Calculated properties

r2SCAN+rVV10 gives C<sub>4</sub>H<sub>4</sub>N<sub>4</sub>O<sub>8</sub> (space group P-1) a C–H nearest-neighbor distance of 1.09 angstrom, an O–N nearest-neighbor distance of 1.21 angstrom and a C–N nearest-neighbor distance of 1.51 angstrom.
r2SCAN meta-GGA gives CuTi4N2S (space group P-6m2) an unscreened Drude ħω_p of 3.28 eV, a minimum Drude plasma frequency over polarization directions of 2.62 eV, a lowest plasmon energy of 16.05 eV, a negative of the ratio of the real to the imaginary part of the permittivity at 633 nm of 0.08, a solar absorptance of an opaque sample of 41 % and a visible light transmission (VLT) through a 10 nm film of 25 %.